Formula & Symmetry & System & Functional & Remark & Result \\
\hline
wurtzite GaN & P63mc & P on N's site next to interstitial Be, charge +2, Cs symmetry, local vibrational mode: the highest of 6 & r²SCAN & - & kinetic energy distribution (KED) fraction for the Be atom in the defect 0.55; highest single-atom kinetic energy fraction of the mode among 3 N neighbors at 1.70 Å from the defect Be atom 0.09; mode kinetic energy fraction on N at 1.70 Å from the defect Be atom (2nd highest value among 3 such neighbors) 0.07; kinetic energy distribution (KED) fraction for the 3rd most contributing of 3 N atoms located 1.70 Å from the defect Be 0.02; polar angle θ of the displacement relative to c (defect Be) 83 ° \\
Mo & Im-3m, #229 & randomly placed Sn atoms on Mo sites, N_defects/N_sites = 3.0/100 & GGA-PBEsol & - & RMS atomic displacement from lattice sites 0.04 Å; largest eigenvalue of the strain tensor relative to the volume-matched perfect crystal, in any cell, accurate to within 2 points 0.1 % \\
V_N near the interface of coherently strained Al0.5Ga0.5N on GaN(0001) & - & 6.1 Å inside GaN from its N-polar (000-1) interface with Al0.5Ga0.5N (interface 2), bonded to 4 Ga & HSE & one site in one model; a metastable level; this method missed its lab check & +2/+1 CTL relative to the Al0.5Ga0.5N VBM 0.65 eV; E_CBM(Al0.5Ga0.5N) − ε(+2/+1) 3.50 eV \\
single Fe adatom at an A step (with a square microfacet) of Re(0001) & - & - & r2SCAN+rVV10 & this method missed its lab check on metal adatoms & adsorption energy of the adatom attached to the step from the lower terrace, free-atom reference (negative = bound) -5.125 eV \\